First-principles data

Calculations on Tl2SrPbI6 [C2/m] (-3% biaxial strain in the (001) plane) with DFT (r2SCAN) yield a theoretical E_g of 2.84 eV. With HSE06@PBE, we obtain for hexagonal boron nitride (+1.5% axial strain in the [0001] direction) a theoretical E_g of 4.87 eV. Experiment gives unstrained BN (hexagonal, P63/mmc) a band gap of 6.4 eV (approximate). Calculations on β-BiPd (under biaxial strain of -1.6% in the (100) plane) with WC yield a theoretical E_g of 0.00 eV. When unstrained BiPd (orthorhombic, Cmc21) is measured, the band gap is 0 eV (a metal, no gap). Calculations on W3VS7Se [P3m1, No. 156] (under biaxial strain of -2% in the (0001) plane) with DFT (PBE) yield a theoretical E_g of 0.00 eV.